When monoclinic AsMg<sub>3</sub>Sb (space group C2/m) is calculated with HSE06+D3, the calculated electronic band gap is 1.53 eV. We ran r²SCAN+rVV10 on hexagonal lutetium fluoride (LuF<sub>3</sub>) (space group P6<sub>3</sub>/m) and found that its calculated electronic band gap is 8.50 eV. When CsNa2CuO2 (space group I4/mmm) is calculated with r²SCAN+rVV10, the calculated electronic band gap is 2.37 eV. We ran DFT-PBE on TaO (space group Pm-3m) (no spin) and found that its calculated electronic band gap is 0.00 eV.